Calculated properties

transition-state theory on optB88-vdW//r²SCAN+rVV10 run on OH-terminated amorphous SiO₂ (4.1 OH nm⁻²), tetrakis(dimethylamido)hafnium adsorbed on a full inhibitor layer of 2,2,6,6-tetramethyl-3,5-heptanedione (enol) (bound by Hthd + OH* → C11H19O2* + H2O; 1.4 per nm²), less one molecule per cell,, 1.45 nm² cell, gas at 10 Pa (remark: not checked against measurements; one patch of a glass that a learned potential made; the slab has a lower form; with estimated vibrations) finished: log₁₀ of the equilibrium fractional surface coverage of the undissociated molecule at 250 °C, reactions excluded = -5.5